trigonal In2Pd2Sc (P-3m1) was studied in r²SCAN, where its shear modulus equals 44.2 GPa, its Young's modulus equals 117 GPa, its Poisson ratio equals 0.32, its density equals 8.13 g/cm³, its hydrostatic bulk modulus equals 106 GPa and its universal anisotropy index equals 0.27.

Within r²SCAN+U shifted to the HSE06 gap, monoclinic Ni2CuRb3F9 (C2/m) is found to have an onset of direct absorption at 1 per μm of 4.86 eV, a theoretical onset above band gap of 0.53 eV, an onset of direct absorption at 10 per μm of 6.21 eV, a direct absorption at 589 nm of 0.00 per μm and an efficiency of an ideal solar cell 0.5 μm thick by direct absorption of 0.0 %.

orthorhombic TaGaO4 (Pnc2) was studied in r²SCAN, where its mean Bader charge (Ga) equals 2.05 e, its mean Bader charge (Ta) equals 3.04 e and its mean Bader charge (O) equals -1.27 e.

monoclinic SiCCl3F3 (C2/m) was studied in r²SCAN+rVV10, where its electron mass (along b) equals 1.4 m_e, its electron mass (at 26° from c) equals 2.4 m_e and its electron mass (at 2° from [101]) equals 14 m_e.

Within r²SCAN+rVV10, monoclinic V5KTe8 (C2/m) is found to have a volume of 26.4 Å³/atom.

Within r²SCAN+rVV10, monoclinic BiCa3P (C2/m) is found to have an energy of formation of -1.17 eV/atom.

orthorhombic ZrAsTe (Immm) was studied in r²SCAN, where its field gradient Vzz (Zr) equals -4.74 ×10²¹ V/m², its field gradient's asymmetry (Zr) equals 0.96, its quadrupole coupling size (Zr) equals 20.2 MHz, its highest NQR line (Zr) equals 5.37 MHz, its field gradient Vzz (As) equals 20.6 ×10²¹ V/m² and its field gradient's asymmetry (As) equals 0.17.

monoclinic PdFe2Zr8 (C2/m) was studied in r²SCAN, where its resistivity times mean free path along worst axis equals 36.8 ×10⁻¹⁶ Ω m².